Simulation summary

Calculations on YMgZn4 (space group F-43m) with r2SCAN yield a field gradient Vzz (Y) of 0.00 ×10²¹ V/m², a field gradient Vzz (Mg) of 0.00 ×10²¹ V/m², a field gradient Vzz (Zn) of 0.60 ×10²¹ V/m², a field gradient's asymmetry (Zn) of 0.00, a quadrupole coupling size (Zn) of 1.78 MHz and a highest NQR line (Zn) of 0.534 MHz.
Calculations on Tl$_2$NpO$_2$Cl$_4$ (space group C2/m, no. 12) with r²SCAN+U yield a field gradient Vzz (Tl) of -2.86 ×10²¹ V/m², a field gradient's asymmetry (Tl) of 0.28, a field gradient Vzz (O) of 1.97 ×10²¹ V/m², a field gradient's asymmetry (O) of 0.13, a quadrupole coupling size (O) of 1.22 MHz and a highest NQR line (O) of 0.364 MHz.
Calculations on Ca2Ag2USe6 (space group C2/m) with r²SCAN+rVV10 yield a field gradient Vzz (Ag) of -7.73 ×10²¹ V/m², a field gradient's asymmetry (Ag) of 0.76, a field gradient Vzz (Ca) of 1.01 ×10²¹ V/m², a field gradient's asymmetry (Ca) of 0.63, a quadrupole coupling size (Ca) of 0.992 MHz and a highest NQR line (Ca) of 0.204 MHz.
With r²SCAN+rVV10, we obtain for FrRbCu$_2$Po$_2$ (space group Cm, no. 8) a field gradient Vzz (Fr) of 8.73 ×10²¹ V/m², a field gradient's asymmetry (Fr) of 0.52, a field gradient Vzz (Rb) of -1.59 ×10²¹ V/m², a field gradient's asymmetry (Rb) of 0.84, a quadrupole coupling size (Rb) of 5.13 MHz and a highest NQR line (Rb) of 2.85 MHz.